Simulation summary

Task: estimate the r2SCAN molecular dynamics result for the recoil ejection of N from the surface of β-Si3N4(10-10) with 4.5 NH2 and 4.5 NH per nm² (kick along the outward normal to the N atom, which has 3 N-Si bonds to the surface and lies 2.70 Å below the highest atom, 1.32 nm² cell at 0 K, one trajectory after a recoil of 17.59 eV).
Answer: force pulling the N back (at 47.71 fs) 0.20 eV/Å, force pulling the N back (at 59.71 fs) 0.07 eV/Å and force pulling the N back (at 71.71 fs) 0.04 eV/Å

Q: What does r2SCAN molecular dynamics give for the recoil ejection of N from the surface of (111)-oriented copper with 13.7 × 10¹⁴ nitrogen atoms/cm² added to its bare surface (one trajectory with 6.271 eV imparted along the outward normal to the topmost atom, N, held to the surface by 4 N-Cu bonds, 0.66 nm² surface cell at 0 K) (remark: may be off, as the trajectory didn't conserve energy well)?
A: The force pulling the N back (at 93.74 fs) is 0.01 eV/Å.